Simulation summary

| formula | symmetry | method | remark | E_form [eV/atom] |
|---|---|---|---|---|
| SrOsO₃ | C2/m, #12 | MS-B86bl | doubtful: it includes the strain energy of another functional's geometry | -1.63 |
| Zn₄STeSe₂ | Pm, #6 | DFT (PBEsol) | - | -0.60 |